K₂ZnSnAs₂ (space group P3m1) / DFT (r2SCAN) / average volume per atom 29.2 Å³/atom